Calculated properties

| Crystal | Space group | Case | Functional | Remark | Result |
|---|---|---|---|---|---|
| trigonal H2As2ZrO6 | P-3m1 | same cell size and shape as H2P2ZrO6 | r2SCANh | - | calculated smallest direct gap 6.236 eV |
| monoclinic Ag2ZnSiSSe3 | Cm | - | r2SCAN | - | volume 23.2 Å³/atom |
| tetragonal W2IrCo | I4/mmm | - | r2SCAN | - | density of states within about 0.2 eV of the Fermi level 0.449 states/eV per atom; mean Fermi velocity 6.828 10⁵ m/s; Drude plasma energy (mean over directions) 6.715 eV; Drude plasma energy (in the basal plane) 6.990 eV; Drude plasma energy (along c) 6.128 eV; resistivity times mean free path, ρλ (mean over directions) 8.267 10⁻¹⁶ Ω m² |
| trigonal Na2Mg2Si2O7 | P-31m | - | PBEsol | - | bulk modulus 116 GPa |
| hexagonal ZrAuIn | P6_3mc | - | PBEsol | - | phonon-limited resistivity at 300 K 42.4 μΩ cm |
| rhombohedral CdHgZn2S4 | R3m | uniaxial strain ∥ [11-20]: -1.5% | r2SCAN | without LO-TO splitting | top optical phonon 335 cm-1 |
| rhombohedral Sc2InAlN4 | R3m | ε_biax = +1.5% in the (0001) plane | PBEsol | - | volume 11.0 Å³/atom |
| cubic Sr4Au4BiSb3 | P-43m | - | HSE06 | - | energy of formation -0.81 eV/atom |
| tetragonal Cu2ZnI4 | I-42m | uniaxial strain ∥ [100]: +2% | r2SCAN | - | energy relative to the unstrained cell 0.809 meV/atom; uniaxial stress, positive in tension 0.419 GPa |
| Ba2Sb | I4/mmm | -1.5% uniaxial strain along [110] | rMGGAC | doubtful | density of states within about 0.2 eV of the Fermi level 0.394 states/eV per atom |
| tetragonal Sc3ZrCu2 | P4/mmm | ε_biax = +2.4% in the (001) plane | HSE06 | - | density of states within about 0.2 eV of the Fermi level 0.779 states/eV per atom; mean in-plane stress, positive in tension 3.285 GPa |
| trigonal BeZnS2 | P3m1 | uniaxial strain ∥ [1-100]: -2% | r2SCAN | - | mean transverse strain 0.507 % |